DFT results

[G0W0@r2SCAN + r2SCAN relaxation energies] monoclinic HfO2 [P21/c], interstitial Au (remark: a lower state may be missing; spin-orbit coupling matters here, and is left out; less sure for a partly filled d or f shell; the carriers may be the host's own; the host's gap may be too narrow; not converged with the cell's size; not checked against measurements): trap level E_t − E_v (+/-) = 3.87 eV
[rev-vdW-DF2] SiI₂CH₂CHCH₂ adsorbed on the Si-terminated CoSi₂(111) surface (remark: this method missed its lab check): ΔE_form (ref. CH₄(g), SiH₄(g), HI(g), H₂(g)) = -0.27 eV
[harmonic transition-state theory on RPBE//rev-vdW-DF2] the reaction SiI* → I* + Si* on Si-terminated hexagonal MoSi2(10-11) (remark: the surface itself rearranges; the barrier may be too low, as DFT didn't follow the whole path): lg(k_rev/s⁻¹) at 300 °C, site-normalised, unit coverages = 7.5
[rev-vdW-DF2//r2SCAN+rVV10] a-SiO₂ with a surface OH coverage of 4.1 per nm², reaction O-H* + Ru(EtCp)2 → O-Ru(EtCp)* + EtCpH (Ru(EtCp)2 = bis(ethylcyclopentadienyl)ruthenium) at a full inhibitor layer of CF3COOH (bound by CF3COOH + OH* → C2O2F3* + H2O; 3.4 per nm²), 1.45 nm² supercell (remark: not checked against measurements; one patch of a glass that a learned potential made; the slab has a lower form): reaction energy from the separated reactants to the adsorbed products = 1.79 eV
[RPBE//rev-vdW-DF2] reaction Rh(acac)(CO)2* → Rh(acac)(CO)* + CO* on Rh(211), acac: acetylacetonate (remark: this method puts whole depositions too far uphill): reaction energy with each species adsorbed separately = -0.38 eV
[r2SCAN+rVV10] AlN with dual cation substitution by Zn (8.33%) and Zr (8.33%) in the layered-hexagonal (h-BN-type) phase, layers held planar, σ = 0, single SQS configuration, Al₄₀Zn₄Zr₄N₄₈ (remark: not checked against measurements): total energy difference with respect to the wurtzite phase = 189.5 meV per formula unit
[HSE] h-BN [P6₃/mmc, #194], Ta interstitial (remark: a lower state may be missing; this method missed its lab check): most positive stable charge state = 2 e, lowest charge state that is stable = -1 e
[r²SCAN] Al [Fm-3m, #225], substitutional P dopant, supercell, N_sites = 108: QTAIM atomic charge q(P) = -1.78 e, closest P-Al contact = 2.78 Å, P coordination number (CN) = 12, relaxation volume = -1.6 Å³, isotropic part of the elastic dipole tensor = -0.9 eV
[r²SCAN] amorphous InGaZnO4 (cooled at 270 K/ps), In atom (bonded to 5 O; 3.66 Å from the defect) at interstitial H (charge -1; as H on metal; nearest metals Zn at 1.7 Å, In at 2.0 Å, Zn at 2.1 Å, Ga at 2.7 Å and Ga at 3.4 Å) (remark: such values missed their lab check, which had only other elements; a learned potential made the glass; usually not the lowest form at this charge): C_Q(¹¹⁵In) = -251 MHz, EFG asymmetry parameter η = 0.76
[r2SCAN+rVV10] NO adsorbed on 4H-SiC(0001), with one OH on each top Si atom, coverage 1.02 per nm², intact (remark: an idealized termination): net Bader charge of the adsorbate = 0.00 e, vacuum energy level shift on adsorption = -0.03 eV, magnitude of the net Hirshfeld spin moment on the adsorbate = 0.97 μB
[a mean-field microkinetic model on r2SCAN+rVV10//rev-vdW-DF2 (worse than guessing on published processes)] thermal ALD of CuAl2 on Al-terminated θ-CuAl2(001) from [CuCl]3, then Al(CH3)3, then H2, doses: 10 Pa for 2 s then 100 Pa for 10 s then 100 Pa for 10 s, with 5 s purges (remark: this model missed its lab check; growth from the precursor alone may be false; saturation is unsure, as dense layers rebuild the surface; self-limited growth, off the film's composition, with solid C favoured; the amount may depend on the film's assumed reach): net per-cycle Al growth at 300 °C = 8.8 atoms/nm², net per-cycle Cu growth at 300 °C = 16 atoms/nm²
[PBEsol with spin–orbit coupling + Landauer transport] Σ25 (534)[11-2] symmetric tilt grain boundary in fcc Ir (remark: the same calculation in r2SCAN missed its lab check; may not be converged): Sharvin-corrected specific resistance = 0.619 fΩ m², ⟨R⟩, average electron reflection probability = 53.5 %, ballistic Landauer conductance per unit area = 0.8641 ×10¹⁵ S/m²
[ωB97M-V without VV10//ωB97X-D3(BJ)] gaseous PCl2(OSiMe3), name: dichloro(trimethylsiloxy)phosphine: net dipole moment = 2.63 D
[HSE06 on r2SCAN+rVV10 geometries] polar orthorhombic (Pca21) HfO₂ with Mg on 3.12% of the cation sites and compensating vacancies on 1.56% of the O sites, ε = +3% (biaxial), (001) film, Hf₃₁MgO₆₃ SQS supercell, uniform P reversal, spacer and polar layers trading places (remark: not checked against measurements; the path passes a structure below both polar states): ferroelectric switching energy barrier = 7.0 meV per formula unit
[PBEsol on HSE06 geometries] β-Si₃N₄, P substitutional on N, charge -1, spin 1/2, on the N site with 3 Si at a mean 1.74 Å, about C1 symmetry, nucleus: Si with 4 N at 1.73 to 1.75 Å, 3.16 Å from the atom with the most spin (remark: this charge is never the stable one): site spin magnetisation (Voronoi-cell integration) = 0.025 electrons
[r2SCAN with spin–orbit coupling + Boltzmann transport] ordered PtCd₀.₅Zn₀.₅ [P4/mmm, #123] (remark: the same calculation in r2SCAN missed its lab check): phonon-limited electrical resistivity along a at 673 K = 9.99 μΩ·cm, phonon-limited electrical resistivity along c at 673 K = 7.22 μΩ·cm, direction-averaged phonon-limited resistivity at 673 K = 8.86 μΩ·cm